At the r2SCAN level, an In atom (neighbours O at 2.10, 2.11, 2.13, 2.16 and 2.35 Å; nearest metal Ga at 3.27 Å; 2.56 Å from the defect) at an O vacancy (charge +2; the missing O was bonded to 3 In and 1 Ga; nearest metals In at 2.2 Å, Ga at 2.4 Å, In at 2.4 Å, In at 2.6 Å and Ga at 3.4 Å) in amorphous InGaZnO4 (a-InGaZnO4) (remark: such values missed their lab check, which had only other elements; a learned potential made the glass) shows a nuclear quadrupole interaction constant C_Q(¹¹⁵In) of -139 MHz and an electric field gradient asymmetry parameter of 0.24.